Calculated properties

Crystal & Symmetry & Theory & Energy of formation [eV per atom] \\
\hline
AlCaGaIn$_2$ & I$\bar{4}$m2, No. 119 & PET-OMAD-S (machine-learned potential) & -0.20 \\